Formula  System  Method  Stockholder (Hirshfeld) charge on In [e]  Least positive Hirshfeld charge at a single Br center [e]  Hirshfeld charge of the most positive bromine atom [e]  In Hirshfeld spin population  Unpaired spin population on each bromine from Hirshfeld analysis
gaseous InBr3(C2H4)⁻  doublet, in loosely held pieces, anion of: tribromo(ethylene)indium  ωB97X-D3(BJ)  0.22  -0.40  -0.36  0.63  0.12